r2SCAN run on Hf2GaAl(3 1 -2) slab in C2/m finished: E_vac − E_F = 4.55 eV
r2SCAN run on VNiPt(1 1 1) slab in Cmcm finished: E_vac − E_F = 4.46 eV
r2SCAN run on FeRuAl4(0 1 1) slab in F222 finished: E_vac − E_F = 4.60 eV
r2SCAN run on Hf3Pt3CuInSn2(0 1 0) slab in Imm2 finished: E_vac − E_F = 4.13 eV
r2SCAN run on Ce2Ta2C3 in C2/m, (001) surface finished: E_vac − E_F = 2.34 eV
r2SCAN run on Ti4TaGe3(1 1 1) slab in I4/mcm finished: E_vac − E_F = 4.24 eV
PBEsol run on ScTi2Al3(1 0 0) slab in Cmmm finished: E_vac − E_F = 3.95 eV
r2SCAN run on Pd2AlO6(0 1 0) slab in Cmmm finished: E_vac − E_F = 7.25 eV
r2SCAN run on PtSi2(2 1 0) slab in Fm-3m finished: E_vac − E_F = 4.94 eV
r2SCAN run on ZrMoN2(10-13) slab in P6_3/mmc finished: E_vac − E_F = 3.23 eV
PBEsol run on alpha-WB in I41/amd, (105) surface finished: E_vac − E_F = 5.05 eV
r2SCAN run on Mg3Rh2Pd2Pb(1 1 0) slab in P4/mmm finished: E_vac − E_F = 4.22 eV
r2SCAN run on anti-CdI2-type Ti2O(0001) slab finished: E_vac − E_F = 4.47 eV
r2SCAN run on SrPt5Ge2(1 0 0) slab in Immm finished: E_vac − E_F = 4.28 eV
r2SCAN run on Ca4MgSn3 in I4/mcm, (211) surface finished: E_vac − E_F = 3.07 eV
r2SCAN run on Ti7In2Ga2B8(0001) slab in P-3m1 finished: E_vac − E_F = 4.18 eV